DFT results

Calculations on CdGa₂Cl₈ [C2/m] with r²SCAN+rVV10 yield a Ga–Cl nearest-neighbor distance of 2.13 Å and a Cd–Cl nearest-neighbor distance of 2.63 Å.
With r²SCAN+rVV10, we obtain for BaAg₂SiTeSe₃ [P1] a Si–Se nearest-neighbor distance of 2.27 Å, a Si–Te nearest-neighbor distance of 2.52 Å, an Ag–Se nearest-neighbor distance of 2.58 Å and a Ba–Se nearest-neighbor distance of 3.39 Å.
Calculations on C₁₃H₁₆AgClN₂ [P-1] with r²SCAN+rVV10 yield a C–H nearest-neighbor distance of 1.07 Å, a nearest-neighbour C–C distance of 1.35 Å, a C–N nearest-neighbor distance of 1.35 Å, an Ag–C nearest-neighbor distance of 2.07 Å and an Ag–Cl nearest-neighbor distance of 2.41 Å.
With r²SCAN+U, we obtain for Ni2Mn3Ti(PO4)6 [P1] a P–O nearest-neighbor distance of 1.49 Å, a Mn–O nearest-neighbor distance of 1.86 Å, a Ti–O nearest-neighbor distance of 1.86 Å and a Ni–O nearest-neighbor distance of 2.01 Å.
With r²SCAN+rVV10, we obtain for LiTlHgTe₂ [C2/m] a Hg–Te nearest-neighbor distance of 2.74 Å, a Li–Te nearest-neighbor distance of 2.74 Å and a Tl–Te nearest-neighbor distance of 3.37 Å.
Calculations on BaCaZnSb₂ [Cmc2₁] with r²SCAN+rVV10 yield a Zn–Sb nearest-neighbor distance of 2.74 Å, a Ca–Sb nearest-neighbor distance of 3.14 Å and a Ba–Sb nearest-neighbor distance of 3.47 Å.
Calculations on C₄H₆HgN₈ [I4₁/a] with r²SCAN+rVV10 yield a C–H nearest-neighbor distance of 1.09 Å, a nearest-neighbour N–N distance of 1.29 Å, a C–N nearest-neighbor distance of 1.33 Å and a Hg–N nearest-neighbor distance of 2.23 Å.
Calculations on PtTe₂ [Pnma] with r²SCAN+rVV10 yield a Pt–Te nearest-neighbor distance of 2.69 Å.
Calculations on Ta₆NbCo₆ [R-3m] with r2SCAN yield a nearest-neighbour Co–Co distance of 2.41 Å, a Nb–Co nearest-neighbor distance of 2.52 Å, a nearest-neighbour Ta–Ta distance of 2.61 Å and a Ta–Co nearest-neighbor distance of 2.67 Å.
Calculations on La₃AuSn₃ [C2/m] with r2SCAN yield an Au–Sn nearest-neighbor distance of 2.79 Å, a nearest-neighbour Sn–Sn distance of 3.04 Å and a La–Sn nearest-neighbor distance of 3.26 Å.
Calculations on YSc₂ZrN₄ [P2/m] with r2SCAN yield a Sc–N nearest-neighbor distance of 2.26 Å, a Zr–N nearest-neighbor distance of 2.28 Å and an Y–N nearest-neighbor distance of 2.36 Å.
With r2SCAN, we obtain for TaCrB₃ [Cmcm] a nearest-neighbour B–B distance of 1.76 Å, a Cr–B nearest-neighbor distance of 2.19 Å and a Ta–B nearest-neighbor distance of 2.39 Å.
Calculations on Ti₃Ni₂Cu [Cmmm] with r2SCAN yield a Ti–Ni nearest-neighbor distance of 2.46 Å and a Ti–Cu nearest-neighbor distance of 2.60 Å.
Calculations on Sr₃Mg₂Ga₄ [C2/m] with r2SCAN yield a nearest-neighbour Ga–Ga distance of 2.67 Å, a Mg–Ga nearest-neighbor distance of 2.77 Å and a Sr–Ga nearest-neighbor distance of 3.25 Å.
Calculations on PbZnIn₂Br₆ [R-3] with r²SCAN+rVV10 yield a Zn–Br nearest-neighbor distance of 2.60 Å, a Pb–Br nearest-neighbor distance of 2.99 Å and an In–Br nearest-neighbor distance of 3.32 Å.
With r²SCAN+rVV10, we obtain for La2Y2S3 [C2/m] an Y–S nearest-neighbor distance of 2.72 Å and a La–S nearest-neighbor distance of 2.89 Å.
Calculations on CdMnCl6 [R-3m] with r²SCAN+U+rVV10 yield a Mn–Cl nearest-neighbor distance of 2.30 Å and a Cd–Cl nearest-neighbor distance of 2.62 Å.
Calculations on Sr₂NiIrGe₂ [Ibam] with r²SCAN+rVV10 yield a Ni–Ge nearest-neighbor distance of 2.38 Å, an Ir–Ge nearest-neighbor distance of 2.45 Å and a Sr–Ge nearest-neighbor distance of 3.10 Å.
Calculations on LaYPd4Sn2 [P-6m2] with r2SCAN yield a Pd–Sn nearest-neighbor distance of 2.74 Å, an Y–Pd nearest-neighbor distance of 2.95 Å and a La–Pd nearest-neighbor distance of 3.09 Å.
With r2SCAN, we obtain for ZrNiAuAl [P-6m2] a Ni–Al nearest-neighbor distance of 2.49 Å, an Au–Al nearest-neighbor distance of 2.65 Å, a Zr–Au nearest-neighbor distance of 2.78 Å and a Zr–Ni nearest-neighbor distance of 2.81 Å.
With r2SCAN, we obtain for CuV2Se4 [Pm] a Cu–Se nearest-neighbor distance of 2.33 Å and a V–Se nearest-neighbor distance of 2.42 Å.
Calculations on γ-FeO(OH) [Cmc2₁] with r²SCAN+U+rVV10 yield an O–H nearest-neighbor distance of 1.00 Å and a Fe–O nearest-neighbor distance of 1.98 Å.
With r²SCAN+U, we obtain for Ba₂CoNbO₆ [I4/mmm] a Co–O nearest-neighbor distance of 1.91 Å, a Nb–O nearest-neighbor distance of 1.98 Å and a Ba–O nearest-neighbor distance of 2.85 Å.
Calculations on Na₂Pa₂O₅Cl₂ [I4/mmm] with r2SCAN yield a Pa–O nearest-neighbor distance of 2.12 Å, a Na–O nearest-neighbor distance of 2.79 Å and a Pa–Cl nearest-neighbor distance of 2.83 Å.
Calculations on Ca₂Ag₃ [R-3m] with r2SCAN yield a nearest-neighbour Ag–Ag distance of 2.77 Å and a Ca–Ag nearest-neighbor distance of 3.11 Å.
With r2SCAN, we obtain for Rb₂KCoH₆ [Fm-3m] a Co–H nearest-neighbor distance of 1.56 Å, a K–H nearest-neighbor distance of 2.62 Å and a Rb–H nearest-neighbor distance of 3.00 Å.
Calculations on Sc₆Mg₅Al [Cmmm] with r2SCAN yield a Sc–Al nearest-neighbor distance of 2.99 Å and a Sc–Mg nearest-neighbor distance of 3.05 Å.
Calculations on Hf₆CuAl₂ [P-62m] with r2SCAN yield a Hf–Cu nearest-neighbor distance of 2.64 Å and a Hf–Al nearest-neighbor distance of 2.92 Å.
Calculations on CuMnCrO₄ [Imma] with r²SCAN+U yield a Mn–O nearest-neighbor distance of 1.94 Å, a Cu–O nearest-neighbor distance of 1.97 Å and a Cr–O nearest-neighbor distance of 1.99 Å.
Calculations on Gd2H2Br3Cl [P3m1] with r²SCAN+rVV10 yield a Gd–H nearest-neighbor distance of 2.22 Å, a Gd–Cl nearest-neighbor distance of 2.81 Å, a H–Br nearest-neighbor distance of 2.93 Å and a Gd–Br nearest-neighbor distance of 2.94 Å.
Calculations on FeNi₃Al₄ [P4/mmm] with r2SCAN yield a Ni–Al nearest-neighbor distance of 2.47 Å and a Fe–Al nearest-neighbor distance of 2.56 Å.
With r²SCAN+rVV10, we obtain for CsAlTe₂ [C2/c] an Al–Te nearest-neighbor distance of 2.62 Å and a Cs–Te nearest-neighbor distance of 3.94 Å.